{"compound": "Al2Sr2O5", "space_group": "#12", "method": "HSE06", "mean distance between the aluminum site and the 5 closest atoms [Å]": 1.859}